HSE06 run on AlLaSiO (#186), at 5 gigapascals finished: average volume per atom = 18.7 Å3/atom
r2SCAN run on Ni7Hf4Ge6 (#229), at 2.5 gigapascals finished: average volume per atom = 14.0 Å3/atom
r2SCAN run on Al5AgMoNb (#25) finished: average volume per atom = 15.6 Å3/atom
MACE-MPA-0 (machine-learned potential) run on HfBa2O4 (#139), (110)-plane biaxial strain: -0.5% finished: average volume per atom = 17.1 Å3/atom